We ran r2SCAN on a neutral Ga-on-Ag antisite (Ga(Ag)) in GaAgMg2Ba (space group I4mm) (25-site supercell, all Δμ = 0 relative to the elemental phases) and found that its formation enthalpy is -0.57 eV.
We ran HSE06 on a Zn-for-Ga substitution (Zn(Ga)) in GaIn2P3 (space group Pmn21) (on 1 of 4 sublattice sites) (remark: doubtful: it includes the strain energy of another functional's geometry) and found that its substitution energy E_sub is 1.26 eV.